{"formula": "TiNbAl6", "sg": "C2/m", "case": "Ge substituting for Al (next to 8 Al, 1 Nb and 3 Ti), 1/18 substitution", "xc": "DFT (r2SCAN)", "energy of substitution [eV]": 0.21}